DFT results

revPBE+D3(BJ) predicts that Ga₄Se₃S (P3m1) has a calculated smallest direct gap of 1.016 eV.

optB88-vdW predicts that Li2CaSiO4 (P3121) (+1.2% uniaxial strain along [0001]) has a calculated smallest direct gap of 5.197 eV.